First-principles data

[r²SCAN] In2Ni2Te (P-6m2) (remark: without LO-TO splitting): maximum zone-center phonon frequency (no LO-TO splitting) = 286 cm⁻¹
[r²SCAN] 1T-PtS2, +3.38% [1-100]/[0001] shear strain: calculated minimum vertical band gap = 1.066 eV
[r²SCAN] TiNb2C2 (Immm): bulk resistivity at room temperature = 24.3 μΩ·cm
[N12] Cu2ZnGeS3Te (Cm): mh* (harmonic average over directions) = 0.293 m0, GH = 32.14 GPa, Young's modulus E in the Hill approximation = 83.80 GPa, Poisson's ratio (Voigt–Reuss–Hill average) = 0.303, longitudinal sound speed in the polycrystalline material = 4.755 km s⁻¹
[SevenNet-l3i5 (machine-learned potential)] MgScCuZn (F-43m): softest optical mode frequency at q = 0 (negative if unstable) = 104.8 cm⁻¹
[mBEEF] CaMg2P2O8 (P-3): formation energy from the elements = -3.05 eV per atom
[GGA-PBEsol] ZrCo2P2 (P-3m1), [11-20] axis strained uniaxially by +3%: softest optical mode frequency at q = 0 (negative if unstable) = 162.7 cm⁻¹
[GGA-PBEsol] Zr3Pt6Fe2Co (C2/m): longitudinal sound speed in the polycrystalline material = 5.035 km s⁻¹, polycrystalline shear wave velocity = 2.777 km s⁻¹, elastic-constant Debye temperature TD = 373.4 K
[GGA-PBEsol] NiAs-type AlAs (P6_3/mmc), [0001] axis strained uniaxially by +2% (remark: doubtful): elastic strain energy = 2.123 meV atom⁻¹
[r²SCAN] PbGe5P6 (Cm) (remark: doubtful: it includes the strain energy of another functional's geometry): formation energy from the elements = 0.07 eV per atom
[PET-OMat-S (machine-learned potential)] Rh2ZnIn (P4/mmm), biaxially strained by +1% in the (110) plane: softest optical mode frequency at q = 0 (negative if unstable) = 113.1 cm⁻¹
[MACE-MPA-0 (machine-learned potential)] Pb4HgSe2Te3 (R3m): V/N = 32.3 Å^3/atom